formula  symmetry  functional  result  experiment
orthorhombic RbMgAlF$_6$  Imma, #74  HSE06  calculated lowest direct bandgap 9.10 eV; bandgap calculated with spin–orbit coupling (SOC) 8.90 eV  -
Ra2ScNpO6  Fm-3m  r²SCAN  energy separation to the next valence band of the same spin 0.65 eV  -
Cu2In2SiS6  Cc  r²SCAN  energy separation ΔE to the next valence band 0.01 eV  -
orthorhombic SrMgF$_4$  Cmcm, #63  r²SCAN  modulus of rigidity (G) 34.2 GPa; Young modulus 85.9 GPa; Poisson's ratio ν 0.26; ρ 3.85 g cm⁻³; bulk modulus B 53.2 GPa; elastic anisotropy (universal index) 1.5  density = 3.9 g/cm³ (X-ray density, X-ray powder diffraction)